Simulation summary

[LDA] ZrHf2S4Se2 (#8): energy of formation = -1.58 eV/atom
[HSE12] VCdMgO4 (#8) (remark: doubtful): mean electron mass = 1.38 m_e
[PET-MAD-S 1.6 (machine-learned potential)] Ir2Sc3Mg (#123): bulk modulus = 73 GPa
[SG4] AlB2N3 (#44), pressurized to 5 GPa: calculated band gap = 2.77 eV